Q: What does r2SCAN+rVV10 give for the band of the Si-O stretch of O bonded to Ru and Si (one mode per cell) at the reacting site before the step O-Ru(C5H5)* + HCOOH → O-Ru(O2CH)* + CpH (earlier: RuCp2 binds at O-H and loses Cp as CpH) on α-cristobalite SiO<sub>2</sub>(101) slab bearing 4.9 single silanols (≡Si-OH) per square nanometer of surface (simulation cell of 1.6 nm²) (remark: not checked against measurements)?
A: The IR intensity per cell with the field normal to the surface is 310 km/mol.